Formula  Symmetry  Method  Result
Ca<sub>3</sub>Pt<sub>4</sub>Si<sub>2</sub>  #12  r2SCAN  electrons per atom (filled shells, Pt 5d) 9.2; band centre from the Fermi level (filled shells, Pt 5d) -3.44 eV; electrons per atom (filled shells, Si 3p) 3.0; band centre from the Fermi level (filled shells, Si 3p) -3.81 eV
Ca<sub>2</sub>AgAu<sub>4</sub>Sn<sub>3</sub>  #115  r2SCAN  electrons per atom (filled shells, Sn 5p) 3.3; band centre from the Fermi level (filled shells, Sn 5p) -3.07 eV
LaMg<sub>10</sub>Ag<sub>2</sub>  #69  r2SCAN  mean Bader charge (La) 1.09 e; mean Bader charge (Ag) -2.68 e
Li<sub>2</sub>PbHfF<sub>8</sub>  #82  r2SCAN  hole mass (in the ab plane) 16 m_e; hole mass (along c) 3.9 m_e